Simulation summary

According to DFT-r2SCAN, extra O atom at an interstitial site near the amorphous HfO$_2$/amorphous In$_2$O$_3$ interface (1.1 Å into the amorphous In2O3 from interface 2, bonded to 2 In + 1 O at charge +2, bonded to 1 Hf + 3 In at charge -2) (remark: one site in one model; shallow levels aren't counted; includes a wider rearrangement of the stack; the defect moves or rebonds away from this site; its depth differs with its charge) has an equilibrium trap charge state with E$_F$ at E$_v$ of a-In$_2$O$_3$ of 2 e and a stable charge q with the Fermi energy at the amorphous In$_2$O$_3$ conduction-band edge of -2 e.